| Crystal | Space group | Functional | Result |
|---|---|---|---|
| Mn6LaAs4 | #187 | r2SCAN | band centre from the Fermi level (filled shells, As 4s) -11.83 eV; electrons per atom (filled shells, As 4p) 4.1; band centre from the Fermi level (filled shells, As 4p) -3.97 eV |
| CuY6Se3S2 | #12 | r2SCAN | band centre from the Fermi level (filled shells, S 3p) -5.24 eV |